Simulation summary

## Lu₅Ge₃ (#140)
r2SCAN results
bulk modulus: 74 GPa